Computed values

r²SCAN+U predicts that CrP₃O₉ (chromium metaphosphate) [C2/c] has a second-order elastic constant C11 of 137 GPa, a second-order elastic constant C12 of 44.0 GPa, a second-order elastic constant C13 of 22.9 GPa, a second-order elastic constant C22 of 166 GPa, a second-order elastic constant C23 of 59.1 GPa and a second-order elastic constant C33 of 123 GPa.
r²SCAN predicts that LiYbAs [Pnma] has a second-order elastic constant C11 of 107 GPa, a second-order elastic constant C12 of 27.6 GPa, a second-order elastic constant C13 of 16.9 GPa, a second-order elastic constant C22 of 115 GPa, a second-order elastic constant C23 of 43.4 GPa and a second-order elastic constant C33 of 56.1 GPa.
r²SCAN gives Y₆Ir₅Au [Immm] a second-order elastic constant C44 of 50.2 GPa, a second-order elastic constant C55 of 32.4 GPa and a second-order elastic constant C66 of 49.7 GPa.
r²SCAN predicts that InGeF5 [Immm] (remark: elastically unstable) has a second-order elastic constant C44 of -1.4 GPa, a second-order elastic constant C55 of 10.7 GPa and a second-order elastic constant C66 of 8.9 GPa.
r²SCAN gives CaO2 [Immm] a second-order elastic constant C11 of 165 GPa, a second-order elastic constant C12 of 80.5 GPa, a second-order elastic constant C13 of 68.5 GPa, a second-order elastic constant C22 of 157 GPa, a second-order elastic constant C23 of 30.3 GPa and a second-order elastic constant C33 of 245 GPa.
r²SCAN gives V₂RhIr [Amm2] a second-order elastic constant C11 of 451 GPa, a second-order elastic constant C12 of 151 GPa, a second-order elastic constant C13 of 148 GPa, a second-order elastic constant C22 of 409 GPa, a second-order elastic constant C23 of 210 GPa and a second-order elastic constant C33 of 392 GPa.
r²SCAN predicts that YCu₂Ga₅ [Immm] has a second-order elastic constant C11 of 152 GPa, a second-order elastic constant C12 of 61.4 GPa, a second-order elastic constant C13 of 53.0 GPa, a second-order elastic constant C22 of 189 GPa, a second-order elastic constant C23 of 70.4 GPa and a second-order elastic constant C33 of 147 GPa.
r²SCAN gives WMo₂Fe [Cmmm] a second-order elastic constant C44 of 121 GPa, a second-order elastic constant C55 of 115 GPa and a second-order elastic constant C66 of 122 GPa.
r²SCAN gives Ho₂CuB₄O₁₀ [P2₁/c] a second-order elastic constant C44 of 128 GPa, a second-order elastic constant C55 of 117 GPa, a second-order elastic constant C66 of 103 GPa, a second-order elastic constant C15 of -10.8 GPa, a second-order elastic constant C25 of -3.0 GPa and a second-order elastic constant C35 of 1.1 GPa.
r²SCAN predicts that LaMgPd₂In₄ [Amm2] has a second-order elastic constant C44 of 19.5 GPa, a second-order elastic constant C55 of 36.0 GPa and a second-order elastic constant C66 of 57.7 GPa.
r²SCAN gives HfTiAgAu [P4mm] a second-order elastic constant C11 of 174 GPa, a second-order elastic constant C12 of 114 GPa, a second-order elastic constant C13 of 107 GPa, a second-order elastic constant C33 of 191 GPa, a second-order elastic constant C44 of 79.4 GPa and a second-order elastic constant C66 of 98.9 GPa.
r²SCAN predicts that V₂RhAl₂ [I4/mmm] has a second-order elastic constant C11 of 291 GPa, a second-order elastic constant C12 of 133 GPa, a second-order elastic constant C13 of 117 GPa, a second-order elastic constant C33 of 297 GPa, a second-order elastic constant C44 of 116 GPa and a second-order elastic constant C66 of 129 GPa.
r²SCAN+rVV10 predicts that Ca3AuSn3Bi2 [P-62m] (remark: elastically unstable) has a second-order elastic constant C11 of 38.9 GPa, a second-order elastic constant C12 of 86.1 GPa, a second-order elastic constant C13 of 24.7 GPa, a second-order elastic constant C33 of 94.2 GPa and a second-order elastic constant C44 of 5.8 GPa.
r²SCAN gives YP₃O₉ (yttrium metaphosphate) [Cc] a second-order elastic constant C46 of 9.7 GPa.
r²SCAN gives Nb₄FeRu₅ [C2/m] a second-order elastic constant C44 of 101 GPa, a second-order elastic constant C55 of 84.7 GPa, a second-order elastic constant C66 of 102 GPa, a second-order elastic constant C15 of 17.4 GPa, a second-order elastic constant C25 of 7.2 GPa and a second-order elastic constant C35 of -33.3 GPa.
r²SCAN predicts that PdGe2 [Fm-3m] has a second-order elastic constant C11 of 120 GPa, a second-order elastic constant C12 of 107 GPa and a second-order elastic constant C44 of 10.7 GPa.